{"compound": "Sr2ZrTiO6", "space_group": "P4/mbm", "method": "PBE+U", "remark": "doubtful: it includes the strain energy of another functional's geometry", "E − E(I4/m ordering) [meV atom⁻¹]": 6.602}
{"compound": "IrCu2NiAl4", "space_group": "Pmm2", "method": "DFT (LDA)", "average DOS within approximately ±0.2 eV of the Fermi level [states/eV per atom]": 0.309}
{"compound": "HfWO4", "space_group": "Pc", "system": "+1% axial strain in the [001] direction", "method": "DFT-PBEsol", "unit-cell edge length a [Å]": 5.007, "b-axis lattice constant [Å]": 4.989, "c [Å]": 5.349, "ρ_calc [g cm⁻³]": 10.86, "average distance from each atom to its closest neighbor [Å]": 2.038, "minimum first-shell distance around W [Å]": 1.976}
{"compound": "SrVSb2", "space_group": "I4/mmm", "system": "-0.5% equibiaxial strain in (110)", "method": "MACE-MPA-0 (machine-learned potential)", "volume [Å3/atom]": 27.6}